DFT results

Formula; Symmetry; Case; Method; Remark; VBM depth below vacuum [eV]; measured
sphalerite-type CdSe; -; (110) face, 10.8 Å thick film; LDA; -; 5.85; CdSe (phase not stated): ionisation energy 6.62 eV (single crystal, (110) face, 1x1 surface)
In3Ga2P4Sb; Cm, #8; (010) face, 6.2 Å thick film; PBEsol; -; 5.16; -
Rb2AgRhCl6; Fm-3m, #225; (110) face, 7.0 Å thick film; r²SCAN; -; 6.23; -
ZnAlAsS; R3m, #160; (11-20) face, 9.8 Å thick film; HSE06; -; 6.05; -
KCaBr3; R-3, #148; (0001) face, 14.3 Å thick film; r²SCAN; -; 7.89; -
Mg2SeTe; R3m; (11-20) surface, 19.7 Å film; PBEsol; -; 5.73; -
NaAlSe2; C2/c, #15; (010) face, 8.8 Å thick film; r²SCAN; -; 6.18; -
Sc2MnNiO6; P21/c; (010) surface, 5.3 Å film; PBEsol; not the ground state; 5.14; -
Cs2IrOCl5; Cmcm; (001) surface, 4.3 Å film; r²SCAN; -; 6.43; -
In3Al2N2P3; Imm2, #44; (100) face, 5.6 Å thick film; HSE06; -; 5.33; -
InAl3P2Sb2; R3m, #160; (11-20) face, 4.2 Å thick film; r²SCAN; -; 5.67; -
PbAt2; P63mc, #186; 2D slab, layer count 2; LDA; -; 6.09; -
K2UO4; I4/mmm, #139; (001) face, 13.2 Å thick film; r2SCAN+SOC; -; 3.61; -
Fr2TaOCl5; I4mm; (100) surface, 14.2 Å film; HISS; -; 8.17; -
ZnTiO3; P-1, #2; (100) face, 9.9 Å thick film; HSE06; -; 7.45; -
Na2CrO4; I-42m, #121; (100) face, 13.8 Å thick film; r²SCAN; -; 6.89; -
InGaSTe; -; neutral Te-site vacancy in a sheet, supercell size: 36 atoms; PBEsol; doubtful; 5.90; -
AuGaS2; Cc, #9; (010) face, 12.6 Å thick film; rev-vdW-DF2; -; 5.90; -
CdZn2STe2; I-4m2, #119; (100) face, 8.4 Å thick film; HSE06; -; 5.65; -
MgCuAs; P3m1, #156; (11-20) face, 6.2 Å thick film; LDA; -; 4.92; -
BeZnSe2; Pmc21; (010) surface, 6.6 Å film; r2SCAN+D3(BJ); -; 5.96; -
ordered Ge0.5Si0.5O2; P21/c, #14; (001) face, 4.7 Å thick film; r²SCAN; -; 8.51; -
YPdAs; P63mc, #186; (11-20) face, 8.6 Å thick film; r²SCAN; -; 4.00; -
NaCdAs; Pnma, #62; (001) face, 8.0 Å thick film; LDA; -; 3.19; -